Simulation summary

| Crystal | Space group | System | Theory | Remark | Result |
|---|---|---|---|---|---|
| La₃Re₂O₁₀ | C2/m | - | r2SCAN | - | calculated density 7.87 g/cm^3; signed distance to the hull of all other phases (positive above) -24 meV/atom; atomisation energy per atom 6.54 eV/atom |
| Y3SbTe2 | Immm | - | r2SCAN+rVV10 | - | calculated density 6.11 g/cm^3; signed distance to the hull of all other phases (positive above) 5 meV/atom; atomisation energy per atom 5.01 eV/atom; density of states at the Fermi energy 0.47 per eV per atom |
| RuIr | P-6m2 | - | r2SCAN | - | calculated density 17.58 g/cm^3; signed distance to the hull of all other phases (positive above) 21 meV/atom; atomisation energy per atom 6.74 eV/atom; density of states at the Fermi energy 0.88 per eV per atom |
| (11-20)-oriented Hf₃OsCu₂ surface | P-3m1 | - | PBEsol | - | work function Φ 4.14 eV |
| Hf2Ge | I4/mcm | (112) surface | r2SCAN+rVV10 | - | surface energy γ 2.38 J m⁻² |
| RhAs | Pnma | - | r2SCAN+rVV10 | - | G 71 GPa; E 189 GPa |
| CuZn₂InSe₄ | I-42m | - | r2SCAN+rVV10 | - | incompressibility 66 GPa |
| (100)-oriented Sr₂Ta₅O₉ surface | P4/mmm | - | r2SCAN | - | surface energy γ 1.44 J m⁻² |
| Ga₂GeTe | I-42d | - | r2SCAN | - | calculated density 5.32 g/cm^3; signed distance to the hull of all other phases (positive above) -19 meV/atom; atomisation energy per atom 3.20 eV/atom |
| CsCeS₂ | R-3m | - | r2SCAN | - | calculated direct band gap 0.81 eV |
| AgHg2InSe4 | I-42m | - | r2SCAN+rVV10 | - | atomic volume 28.3 Å3/atom |
| LaPd₂Au₄ | I4/mmm | interstitial H (Hᵢ) | r2SCAN | - | interstitial hydrogen binding energy -0.30 eV; ΔV on adding one H atom 3.9 Å³; change in the cell's net magnetic moment due to a single hydrogen interstitial 0.00 Bohr magnetons |
| (001)-oriented La₃B₆C₂N surface | C2/m | - | the study of adsorption in HSE06 (starting from r2SCAN's structures) | - | ΔE_O* (HSE06) -1.955 eV |
| (111)-oriented NiGa₂ surface | Fm-3m | NSP calculation | r2SCAN | - | surface energy γ 1.24 J m⁻² |
| Sc₂O₂S | P6₃/mmc | - | r2SCAN+rVV10 | - | G 77 GPa; E 198 GPa |
| (130)-oriented Nb₁₅CoB₁₆ surface | Cmm2 | - | r2SCAN | - | surface energy γ 3.31 J m⁻² |
| (0001)-oriented Zr₃AlC₂ MAX phase surface | - | - | r2SCAN | - | r²SCAN adsorption energy of H -1.47 eV |
| TaNiP | Pnma | (013) surface, no spin | r2SCAN | - | work function Φ 4.38 eV |
| LiNi3O4 | C2/m | (010) surface | r2SCAN+U+rVV10 | - | surface energy γ 1.18 J m⁻² |
| La3IrSi6O18 | P3 | - | r2SCAN | - | calculated density 4.59 g/cm^3; signed distance to the hull of all other phases (positive above) 126 meV/atom; atomisation energy per atom 6.48 eV/atom |
| CdAlSbTe | Pmm2 | - | r2SCAN+rVV10 | - | net magnetic moment μ 0.00 μ_B/atom |
| Cu2V2O7 | Fdd2 | (100) surface | r2SCAN | - | surface energy γ 0.52 J m⁻² |
| SnIrSe | Pbca | - | HSE06 | - | calculated band gap 1.22 eV |
| YZr4N4 | I4/m | (310) surface | r2SCAN | on (310), with the saddle 0.51 eV below the gas | r2SCAN H₂O(g) dissociative chemisorption barrier 0.00 eV |